Computed values

- O1-NiO2 (P-3m1), Co substituting for Ni, under -0.5% of biaxial strain in the (0001) plane, 1 in 9: HSE06 total spin magnetic moment of the cell 1 μ_B, maximum local spin moment 1.091 μ_B
- tetragonal AlPS$_2$Se$_2$ (P-4, No. 81), neutral point defect $\mathrm{P_{i}}$, 24-atom cell: PBE0 (remark: doubtful) total spin magnetic moment of the cell 0.000 μ_B, maximum local spin moment 0.000 μ_B
- trigonal AlGa$_3$N$_4$ (P3m1, No. 156), point defect $\mathrm{C_{N}}$ (site 3 of 4), 1 in 16: PBEsol (remark: doubtful) total spin magnetic moment of the cell 0.419 μ_B, maximum local spin moment 0.082 μ_B
- trigonal AlGaNP (P3m1, No. 156), neutral point defect $\mathrm{V_{N}}$ (next to 4 Al), under -1% of biaxial strain in the (0001) plane (on the ordered crystal's own axes), 32-atom cell: RPBE (remark: doubtful) total spin magnetic moment of the cell 0.262 μ_B, maximum local spin moment 0.016 μ_B
- trigonal ZnMgO$_2$ (P3m1, No. 156), neutral point defect $\mathrm{V_{Zn}}$ (site 3 of 3), 36-atom cell: PBE (remark: doubtful: the moment doesn't fit the electron count, so bands are partly filled on this k-mesh) total spin magnetic moment of the cell 1.834 μ_B, maximum local spin moment 0.348 μ_B
- rhombohedral GeSi$_2$N$_4$ (R3m, No. 160), point defect $\mathrm{C_{N}}$ (site 4 of 4), 1 in 16: mBJ total spin magnetic moment of the cell 1 μ_B, maximum local spin moment 0.390 μ_B
- monoclinic GaIn$_2$Sc$_2$N$_5$ (Cm, No. 8), neutral point defect $\mathrm{V_{N}}$ (site 2 of 5), 30-atom cell: r2SCAN total spin magnetic moment of the cell 1 μ_B, maximum local spin moment 0.066 μ_B
- rock-salt yttrium nitride, point defect $\mathrm{C_{N}}$, 1 in 16: PBE (remark: doubtful: the moment doesn't fit the electron count, so bands are partly filled on this k-mesh) total spin magnetic moment of the cell 0.778 μ_B, maximum local spin moment 0.164 μ_B
- rhombohedral Al$_2$O$_3$ (alumina) (R3m, No. 160), neutral point defect $\mathrm{V_{Al}}$ (5-fold site), 35-atom cell: LDA total spin magnetic moment of the cell 2.926 μ_B, maximum local spin moment 0.482 μ_B
- GeSb2S4 (R3m), Ti substituting for Sb (site 1 of 2), 1 in 8: r2SCAN+rVV10 (remark: doubtful: the moment doesn't fit the electron count, so bands are partly filled on this k-mesh) total spin magnetic moment of the cell 0.794 μ_B, maximum local spin moment 0.590 μ_B
- rhombohedral AlY$_3$N$_4$ (R-3m, No. 166), point defect $\mathrm{C_{N}}$ (next to 6 Y), 1 in 16: PBEsol (remark: doubtful: the moment doesn't fit the electron count, so bands are partly filled on this k-mesh) total spin magnetic moment of the cell 0.719 μ_B, maximum local spin moment 0.296 μ_B
- orthorhombic PdLi$_2$O$_2$ (Immm, No. 71), point defect $\mathrm{N_{O}}$, 10% N: r2SCAN+D3(BJ)-ATM total spin magnetic moment of the cell 1 μ_B, maximum local spin moment 0.441 μ_B
- orthorhombic MnCl$_2$ (manganese(II) chloride) (Ccce, No. 68), point defect $\mathrm{Cu_{Mn}}$, 1 in 8: PW91 total spin magnetic moment of the cell 4 μ_B, maximum local spin moment 4.351 μ_B
- monoclinic Ti$_2$MnCdO$_6$ (Pc, No. 7), point defect $\mathrm{In_{Cd}}$, 1 in 4: r2SCAN (remark: not the ground state; doubtful: the moment doesn't fit the electron count, so bands are partly filled on this k-mesh) total spin magnetic moment of the cell 20.26 μ_B, maximum local spin moment 4.116 μ_B
- Al$_8$Te$_4$SeS$_3$, neutral point defect $\mathrm{V_{Al}}$ (site 3 of 4) in a sheet, 32-atom cell: r2SCAN (remark: doubtful) total spin magnetic moment of the cell 0.333 μ_B, maximum local spin moment 0.071 μ_B
- Ti3Sn3N8 (P-6), C substituting for N (next to 3 Ti), 6.25% C: PBE total spin magnetic moment of the cell 1 μ_B, maximum local spin moment 0.339 μ_B